HSE06-D3(BJ)//r2SCAN+rVV10 predicts that the etch step (*O)2SiF2 + Cl2(g) → (*O)SiClF2 + *OCl (Cl2 breaking the Si-O back bond) on F-covered α-quartz SiO2(0001) at 9.7 F nm⁻² (1.44 nm² cell) (remark: not checked against measurements) has a binding energy of the reactant on the surface before reaction (negative if bound) of -0.19 eV, a reaction energy from the separated reactants to the product of 1.96 eV and an energy change of reaction from isolated reactants to product, best site found of 1.89 eV.
DFT (r2SCAN) predicts that wurtzite-type Zn0.67Mg0.33O containing Al at 4.17% of cation sites and charge-balancing cation vacancies at 2.08% of cation sites (stress-free, one quasi-random Zn29Mg16Al2O48 cell, lowest unconstrained path found for polarization reversal in 48 formula units) (remark: not checked against measurements) has a switching barrier Eb of 42.9 meV per formula unit.
DFT (r2SCAN) predicts that a Zn atom (bonded to 4 O; 3.70 Å from the defect) at interstitial H (charge -1; as H on metal; nearest metals In at 1.8 Å, Zn at 1.9 Å, Ga at 2.3 Å, In at 2.6 Å and In at 3.5 Å) in amorphous In-Ga-Zn-O (In:Ga:Zn = 2:3:1) (remark: not checked against measurements; a learned potential made the glass; usually not the lowest form at this charge; includes a lasting rearrangement of the glass; without the cell's charged background, about 0.2 eV higher per unit of positive charge; with the core hole its sign may differ) has an initial-state ΔBE(Zn 1s) vs. the Zn mean in the defect-free film of -0.01 eV and an initial-state Zn 1s core-level shift (CLS) from the same atom's binding energy in the pristine structure of -0.27 eV.
transition-state theory with Eckart tunneling on PBE0-D3(BJ)//ωB97X-D3(BJ) predicts that the gas-phase formation of Nb(OH)2Cl3 and HCl from Nb(OH)Cl4 and H2O by protonolysis (remark: the same calculation in ωB97M-V missed its lab check on rates) has a decadic logarithm of the reaction rate constant in cm³ per molecule per second at 100 °C in the high-pressure limit of -14.8, a decadic logarithm of the reaction rate constant in cm³ per molecule per second at 200 °C in the high-pressure limit of -14.5, a decadic logarithm of the reaction rate constant in cm³ per molecule per second at 300 °C in the high-pressure limit of -14.3 and a decadic logarithm of the reaction rate constant in cm³ per molecule per second at 400 °C in the high-pressure limit of -14.2.
r2SCAN+rVV10 gives interstitial Pd in Ge4SeS3 (P-1) (an ordered alloy) (remark: the spin is unsure; a lower state may be missing) a number of unpaired electrons (q = +2) of 0.0, a number of unpaired electrons (q = +1) of 1, a number of unpaired electrons (q = 0) of 0.0 and a local magnetic moment on the Pd atom in charge state +1, within its PAW sphere of 0.20 μ_B.
r2SCAN+rVV10 gives a gain peak (mostly the rock of CH3 bonded to N; the 3rd highest in wavenumber of 4 such) in the infrared difference spectrum (after less before, reacting groups only, field normal to the surface, 20 cm-1 line width) of the step SiMe2(NMe2)2 → SiMe2(NMe2)* + NMe2* on bare α-Al2O3(0001) (1.4 nm² cell) (remark: such values missed their lab check in r2SCAN+rVV10; other bonds also changed, which the equation doesn't show; the product may have lower forms) a harmonic vibrational wavenumber ν̃ of 1195 1/cm.
HSE06 on r2SCAN geometries gives an In atom (neighbours O at 2.08, 2.12, 2.14, 2.17 and 2.26 Å; nearest metal Zn at 2.92 Å; 2.4 Å from the defect) at an O vacancy (charge +2; the missing O was bonded to 4 In; nearest metals In at 2.1 Å, In at 2.4 Å, In at 2.4 Å, In at 2.7 Å and In at 3.6 Å) in amorphous In-Ga-Zn-O (In:Ga:Zn = 10:1:1) (remark: such values missed their lab check, which had only other elements; a learned potential made the glass) a ¹¹⁵In quadrupolar coupling constant C_Q of -256 MHz and an asymmetry ηQ of the quadrupole coupling tensor of 0.28.
rev-vdW-DF2 predicts that solid Fe(C20H28) (C20H28 has SMILES CC(C)(C)C([c-]1cccc1)C([c-]1cccc1)C(C)(C)C) (molecular crystal, space group C2, 3 formula units per primitive cell, an ordered model of a disordered crystal) has an average Fe–C bond length of 2.021 Å, a shortest intermolecular carbon–hydrogen contact distance of 2.51 Å, an intermolecular d_min(H···H) of 2.19 Å, an intermolecular d_min(C···C) of 3.44 Å and a shortest intermolecular iron–carbon contact distance of 4.19 Å.
PBEsol on HSE06 geometries predicts that a complex of Li replacing Ga and F replacing N in hexagonal GaN (charge +1, spin 1/2, about Cs symmetry, nucleus: Li with 3 N at 1.92 to 2.37 Å and 1 F at 2.07 Å, part of the defect, 2.37 Å from the atom with the most spin) has a ⁷Li Fermi contact coupling A_iso of -5.15 MHz, an anisotropic ⁷Li hyperfine constant b (A∥ = a + 2b) of 1.67 MHz, an e²qQ/h for ⁷Li of 0.35 MHz and a Voronoi spin population of the atom of 0.020 electrons.
RPBE//rev-vdW-DF2 gives (CH3)3CNH2* → CH3C(CH2)(CH3)NH2* + H* on Ir(111) precovered with 2.9 CH2CHCH2/nm² (1.03 nm² cell) (remark: the reactant is unbound in this method, so this means little) an intrinsic activation energy of the surface step, from the adsorbed reactant of 1.02 eV.
DFT (r2SCAN) predicts that Mn at the coincidence-site interface formed by Rh(111) and wurtzite-type AlN(000-1) with N termination (one solute atom per 0.75 nm², matched at 4:3 surface cells, rotated by 30°, AlN strained by -0.1% and -0.1%) (remark: not checked against measurements; an idealized interface, with no sites tried inside the AlN; includes a transfer of charge that parted faces wouldn't have) has an E_seg,FS (solute, bulk Rh substitutional site to AlN fracture surface, negative if bound) of -1.70 eV.
PBE0-D3(BJ)/SMD//B3LYP-D4 predicts that the aqueous oxidation of the Ge-H bond of Ge(GeH3)3-H (a cluster model of germanium) by H2O2 with HF (3 further explicit waters, etchant at 1 mol/L, its parts already together, one-step oxidation) (remark: this method missed its lab check; the change with temperature is unreliable; B3LYP-D4 and ωB97M-V disagree, so the saddle may be misplaced; ωB97M-V's barriers for Ge and SiGe are far above those from measured etch rates) has a log10(k_Eyring/s⁻¹) per bond at 80 °C with 1 mol/L pre-associated etchant of -4.6.